First-principles data

| compound | symmetry | method | result |
|---|---|---|---|
| mcbirneyite (copper(II) orthovanadate) | - | r2SCAN+U with the gap of HSE06, with independent particles | imaginary part of the film's refractive index at 193 nm 0.92; n_film(193 nm) 2.42 |
| Sc3InO2 | Pmmn | r2SCAN, with independent particles | imaginary part of the film's refractive index at 193 nm 1.24; n_film(193 nm) 1.21 |
| Li4Ag4Cd3 intermetallic | Immm, #71 | r2SCAN, with independent particles | imaginary part of the film's refractive index at 193 nm 1.27; n_film(193 nm) 0.73 |
| PrNi2Sn2 intermetallic | I4/mmm, #139 | r2SCAN, with independent particles | imaginary part of the film's refractive index at 193 nm 2.42; n_film(193 nm) 1.48; thickness giving an optical density (OD) of 3 at a wavelength of 193 nm 45 nm |
| HfNaO6SbSr | F-43m, #216 | r2SCAN with the gap of HSE06, with independent particles | imaginary part of the film's refractive index at 193 nm 0.05; n_film(193 nm) 2.47 |
| BaRhBi | Pnma | r2SCAN, with independent particles | imaginary part of the film's refractive index at 193 nm 2.03; n_film(193 nm) 1.50; thickness giving an optical density (OD) of 3 at a wavelength of 193 nm 54 nm |
| bismuth selenide Bi8Se7 | P-3m1, #164 | r2SCAN+rVV10, with independent particles | imaginary part of the film's refractive index at 193 nm 1.36; n_film(193 nm) 0.83 |
| Na2CrO4 | Cmcm | r2SCAN with the gap of HSE06, with independent particles | imaginary part of the film's refractive index at 193 nm 0.78; n_film(193 nm) 2.17 |